First-principles data

Formula & Symmetry & Case & Functional & Remark & Result \\
\hline
As3Ga2In4P3 & P1 & - & MACE-MPA-0 (machine-learned potential) & - & heat of formation -0.28 eV/atom \\
(100)-oriented Co2NiSi6 surface & I4/mmm & 5.6 Å thick & DFT-PBEsol & - & work function Φ 4.83 eV \\
(010)-oriented Ga2InPSb2 surface & Imm2 & 8.6 Å thick & LAK & - & electron affinity 4.11 eV \\
GaAlO3 & R-3 & (10-11) surface, 8.1 Å film & DFT-PBE & - & electron affinity 4.63 eV \\
Ga4Sr & I4/mmm & cadmium incorporated on the gallium sublattice (CdGa) (4-fold site), doped with 12.5% cadmium & optB88-vdW & - & N(E) within ~0.4 eV of EF 0.266 states/eV per atom \\
(100)-oriented GeTeTh surface & I4/mmm & 6.3 Å thick & DFT-PBEsol & - & theoretical VBM–CBM gap 0.00 eV \\
(110)-oriented ordered Ta0.5Nb0.5Ru surface & P4/mmm & 8.5 Å thick & DFT-PBEsol & - & N(E) within ~0.2 eV of EF 0.978 states/eV per atom \\
HfZrTi2O8 & P2 & neutral Zr-on-Ti antisite (site 2 of 2), 24-atom cell, from the pure elements & WC & doubtful: it includes the strain energy of another functional's geometry & E_form -0.99 eV \\
InGaP2 & P3m1 & (11-20) surface, 4.0 Å film & LAK & - & electron affinity 3.66 eV \\
zinc-blende InSb & F-43m & (110) surface, 9.4 Å film & DFT-PBE & - & surface energy 0.35 J/m² \\
rosiaite-type O6Sb2Sr & - & neutral oxygen vacancy (VO), 27-atom host supercell & DFT-PBE & - & max. displacement of host atoms 0.175 Å \\
BeSiCTe & R3m & sheet, 1 layer & DFT (LDA) & doubtful: the gap is so narrow that the bands may be crossed or inverted & theoretical Eg (direct) 1.522 eV \\
(11-20)-oriented AlAs3GaIn surface & P3m1 & 6.2 Å thick & DFT (r2SCAN) & - & surface energy 0.71 J/m² \\
IrRu5 & R32 & neutral iridium vacancy (VIr), Ir-rich case, periodic cell with 24 atoms & DFT (r2SCAN) & - & E_form 3.08 eV \\
ordered Na0.75Li0.25VO3 & C2 & - & DFT-PBEsol & doubtful: the cell and its end members may not have kept one structure & mixing energy relative to NaVO3 and LiVO3 in the C2/c structure 3.836 meV atom⁻¹ \\
Bi3SbTe6 & Cm & phosphorus incorporated on the tellurium sublattice (PTe) (site 3 of 6), 1-in-18 replacement & PBE+D3(BJ) & - & substitutional energy 1.20 eV \\